Computed values

formula & case & functional & Bader charge of the reacting O atom at the transition state [e] & Bader charge of the reacting Ga atom at the transition state [e] & Bader charge of the reacting C atom at the transition state [e] & Bader charge of the reacting N atom at the transition state [e] \\
\hline
hydroxylated α-cristobalite SiO$_2$(101) with 4.9 single silanols per nm² & reaction O-GaMe2* + NH3 → O-GaMe(NH2)* + CH4 (co-reactant's ligand exchange; following O-H* + GaMe3 → O-GaMe2* + CH4; the grafted Ga is bonded to one O and one OH of the surface), 1.63 nm² cell & r²SCAN+rVV10 & -1.54 & 1.64 & -0.45 & -1.22 \\